When the (010) facet of SnGe5 in P-1 is calculated with r2SCAN+rVV10, the surface energy per unit area is 1.2 J m⁻².
We ran r2SCAN+rVV10 on the (10-11) facet of Mg2BaLi2Si2 in R-3m and found that its surface energy per unit area is 0.7 J m⁻².
We ran r2SCAN+U+rVV10 on the (213) facet of Cu2TlO4 in I4_1/a and found that its surface energy per unit area is 1.4 J m⁻².
When the (110) facet of Ni6Sc3Si2 in Im-3m (spin-restricted) is calculated with r2SCAN, the surface energy per unit area is 1.9 J m⁻².
We ran r2SCAN on the (100) surface of V3Be2Si in Cmcm and found that its surface energy per unit area is 3.2 J m⁻².
When the (21-30) facet of Au3Cu2K in P6/mmm is calculated with r2SCAN+rVV10, the surface energy per unit area is 1.1 J m⁻².
We ran r2SCAN on the (001) facet of δ′-Ti2N and found that its surface energy per unit area is 2.1 J m⁻².
We ran r2SCAN on the (110) surface of CdGeN2 in I-42d and found that its surface energy per unit area is 1.7 J m⁻².
We ran r2SCAN on the (101) facet of NiZr3 in Pnma (spin-restricted) and found that its surface energy per unit area is 1.8 J m⁻².
We ran r2SCAN on the (112) facet of Ga6CoSr in P4/mmm (spin-restricted) and found that its surface energy per unit area is 1.0 J m⁻².
When the (210) facet of Ga3ScN4 in Pmn2_1 is calculated with r2SCAN, the surface energy per unit area is 1.7 J m⁻².
When the (20-21) facet of NiAs-type SnIr in P6_3/mmc is calculated with r2SCAN, the surface energy per unit area is 1.6 J m⁻².